{"formula": "lanthanum yttrium sulfide", "sg": "P2₁/m", "case": "As atom occupying a S lattice site (As_S) (5-fold site), substitution level 1/24", "xc": "HSE06", "calculated widest gap near the Fermi level [eV]": 1.254, "calculated gap between filled and empty levels [eV]": 1.254, "net spin moment of the cell [μB]": 1, "largest spin moment on one atom [μB]": 0.489}
{"formula": "MgNi3", "sg": "P63/mmc", "xc": "v2-sregTM", "density of states within about 0.2 eV of the Fermi level [states/eV per atom]": 0.777, "spin polarisation near the Fermi level [%]": -60.16, "largest spin moment on one atom [μB]": 0.460}